Calculated properties

We ran DFT-LDA on Al2ZrSr2BaO9 in P-3m1 (+1% biaxial strain parallel to (0001)) and found that its calculated E_gap is 0.00 eV.
When In4Se3 in R-3m is calculated with hybrid DFT (HSE06), the formation energy per atom is -0.41 eV atom⁻¹.
We ran DFT (r2SCAN) on Mg3Cu2In in P4/mmm (+1.5% biaxial strain in the (001) plane) (remark: doubtful: the k-mesh, or the interpolation on it, may be too coarse) and found that its unit cell dimension a is 3.145 Å, its cell length c is 10.73 Å, its distance from In to its farthest first-shell neighbor is 3.178 Å and its lattice strain Δd/d0 of the (001) planes is -3.026 %.
We ran DFT (PBEsol) on InGa3PSb3 in P3m1 and found that its elastic modulus C44 is 23.01 GPa, its νH is 0.280, its hardness (Vickers, empirical estimate) is 4.049 GPa, its longitudinal wave velocity of the polycrystalline aggregate is 4.036 km/s, its aggregate shear-wave velocity VS is 2.232 km/s and its Debye temperature from elastic wave velocities is 244.5 K.
When GaRe3 in Fm-3m is calculated with PET-OMat-S (machine-learned potential) (remark: without LO-TO splitting), the maximum zone-center phonon frequency (no LO-TO splitting) is 194 cm-1.
We ran PET-OMat-S (machine-learned potential) on ThNBr in P4/nmm (-0.5% biaxial strain parallel to (001)) (remark: doubtful: it relaxed to a cell whose proportions differ from the given one's by over 8%) and found that its frequency of the lowest Γ-point optical mode (negative values denote imaginary frequencies) is 60.84 cm-1.
We ran LDA (VWN) on BiSbS2Br2 in P-1 and found that its calculated E_gap is 1.23 eV.
We ran TM on δ′-Ti2N and found that its electronic density of states near the Fermi level (within about 0.2 eV) is 0.447 states/eV per atom.